First-principles data

| compound | symmetry | case | functional | remark | result |
|---|---|---|---|---|---|
| NiSi | Pmmn | +5.4% shear deformation between [010] and [100] | GGA-PBEsol | - | density of states within about 0.2 eV of the Fermi level 0.289 states/eV per atom; mean Fermi velocity 5.661 10⁵ m/s; energy relative to the unstrained cell 13.42 meV/atom; shear stress 6.984 GPa |
| HfRuFeGe | F-43m | - | rev-vdW-DF2 | - | density of states within about 0.2 eV of the Fermi level 0.140 states/eV per atom |
| Zr2NiGeSi | C2/m | (001) in-plane biaxial strain of -1.2% | r²SCAN | - | density of states within about 0.2 eV of the Fermi level 0.535 states/eV per atom; energy relative to the unstrained cell 4.110 meV/atom; mean in-plane stress, positive in tension -3.588 GPa |
| Ta5Mn3 | P4/mmm | +0.75% uniaxial strain parallel to [001] | TM | - | density of states within about 0.2 eV of the Fermi level 0.339 states/eV per atom |
| YCrCo6 | P4/mmm | - | r²SCAN | doubtful | density of states within about 0.2 eV of the Fermi level 0.756 states/eV per atom; spin polarisation near the Fermi level -86.37 %; largest spin moment on one atom 2.983 μB; orbital moment of the most magnetic element 0.002 μB |
| MnFe6 | C2/m | +2% uniaxial strain parallel to [010] | HSE | not the ground state; doubtful: it relaxed to a cell whose proportions differ from the given one's by over 8% | density of states within about 0.2 eV of the Fermi level 0.402 states/eV per atom; spin polarisation near the Fermi level -47.63 %; largest spin moment on one atom 3.984 μB; energy relative to the unstrained cell 4.495 meV/atom; uniaxial stress, positive in tension 5.037 GPa |
| Pb2Hg3SeTe4 | Immm | - | r²SCAN | - | density of states within about 0.2 eV of the Fermi level 0.346 states/eV per atom |
| MoPtPdSi3 | P4mm | 20 GPa | GGA-PBEsol | - | density of states within about 0.2 eV of the Fermi level 0.620 states/eV per atom |
| La3RuSn | Pm-3m | at 4 GPa | vdW-DF-cx | - | density of states within about 0.2 eV of the Fermi level 0.561 states/eV per atom |
| Pt5Ag | P4/mmm | (100) in-plane biaxial strain of +0.8% | r²SCAN | - | density of states within about 0.2 eV of the Fermi level 1.344 states/eV per atom; energy relative to the unstrained cell 2.020 meV/atom; mean in-plane stress, positive in tension 2.564 GPa |
| Zr2VS4Te2 | Cm | - | rev-vdW-DF2 | - | density of states within about 0.2 eV of the Fermi level 0.494 states/eV per atom; spin polarisation near the Fermi level 73.11 %; largest spin moment on one atom 1.154 μB |
| Fe3NiSi4 | R3 | 5 GPa | LAK | - | density of states within about 0.2 eV of the Fermi level 0.297 states/eV per atom; spin polarisation near the Fermi level -56.74 %; largest spin moment on one atom 0.820 μB |
| Cu4ZnAl | P-1 | - | GGA-PBEsol | doubtful: it relaxed to a cell whose proportions differ from the given one's by over 8% | density of states within about 0.2 eV of the Fermi level 0.266 states/eV per atom |
| Lu2PN2 | I4/mmm | - | PBEsol+SOC | - | density of states within about 0.2 eV of the Fermi level 0.386 states/eV per atom |
| La2MnAlSe6 | Fm-3m | - | AM05 | - | density of states within about 0.2 eV of the Fermi level 0.209 states/eV per atom; spin polarisation near the Fermi level 75.76 %; largest spin moment on one atom 3.507 μB |
| V2TaC2 | C2/c | lattice fixed to that of Zr2TaC2 | r²SCAN | - | density of states within about 0.2 eV of the Fermi level 0.477 states/eV per atom; spin polarisation near the Fermi level -11.09 %; shear modulus (Hill average) 63.24 GPa; Young's modulus (Hill average) 82.74 GPa; largest spin moment on one atom 1.461 μB; Poisson's ratio (Hill average) -0.346 |
| Rb2UBr6 | Fm-3m | - | TM | doubtful | density of states within about 0.2 eV of the Fermi level 1.045 states/eV per atom; spin polarisation near the Fermi level 100 % |
| TiC | Cmmm | - | HSE | - | density of states within about 0.2 eV of the Fermi level 0.195 states/eV per atom; mean Fermi velocity 6.220 10⁵ m/s |
| ScNi5 | P6/mmm | - | LDA | - | density of states within about 0.2 eV of the Fermi level 0.997 states/eV per atom; spin polarisation near the Fermi level -24.02 %; largest spin moment on one atom 0.347 μB |
| La2Cu3ZnSn4 | P-4m2 | +1.5% (001) biaxial strain, out-of-plane dimension fixed | r²SCAN | - | density of states within about 0.2 eV of the Fermi level 0.285 states/eV per atom; energy relative to the unstrained cell 4.867 meV/atom; mean in-plane stress, positive in tension 2.512 GPa |
| Ni4Ge | P-1 | on the lattice of Pd4Ge | HSE | - | density of states within about 0.2 eV of the Fermi level 0.658 states/eV per atom |
| W2AgTe4 | P3m1 | - | LAK | - | density of states within about 0.2 eV of the Fermi level 0.196 states/eV per atom |
| Cr2ZnN | P63/mmc | - | MS0 | - | density of states within about 0.2 eV of the Fermi level 0.834 states/eV per atom |
| Fe2Pd3Ni3 | Pmmm | (001) in-plane biaxial strain of -3% | HSE | - | density of states within about 0.2 eV of the Fermi level 0.273 states/eV per atom; spin polarisation near the Fermi level -30.19 %; largest spin moment on one atom 3.574 μB |
| Sr2Zn4Ga3Sn | P-4m2 | (110) in-plane biaxial strain of -2.4% | r²SCAN | - | density of states within about 0.2 eV of the Fermi level 0.342 states/eV per atom; energy relative to the unstrained cell 8.552 meV/atom; mean in-plane stress, positive in tension -2.782 GPa |
| Zn3CdBi | P21/m | - | AM05 | - | density of states within about 0.2 eV of the Fermi level 0.343 states/eV per atom |
| TaNiB | Cmcm | - | optB88-vdW | - | density of states within about 0.2 eV of the Fermi level 0.344 states/eV per atom |
| Cu2Ni3Sn2 | C2/m | (001) in-plane biaxial strain of -1.5% | GGA-PBEsol | - | density of states within about 0.2 eV of the Fermi level 0.573 states/eV per atom; energy relative to the unstrained cell 3.436 meV/atom; mean in-plane stress, positive in tension -2.289 GPa |
| Ti4IrNi3 | R-3m | - | LDA | - | density of states within about 0.2 eV of the Fermi level 1.295 states/eV per atom |
| V3CuN | Pm-3m | lattice fixed to that of Co3CuN | GGA-PBEsol | - | density of states within about 0.2 eV of the Fermi level 0.839 states/eV per atom; shear modulus (Hill average) 149.9 GPa; Young's modulus (Hill average) 401.2 GPa; elastic constant C11 711.4 GPa; elastic constant C12 264.0 GPa; elastic constant C44 114.1 GPa |
| MoCoNi2Si5 | Imm2 | - | SCAN | - | density of states within about 0.2 eV of the Fermi level 0.494 states/eV per atom |
| Pt7Cu | Fm-3m | +1% biaxial strain in the (001) plane | rMS-RPBEl | - | density of states within about 0.2 eV of the Fermi level 1.199 states/eV per atom |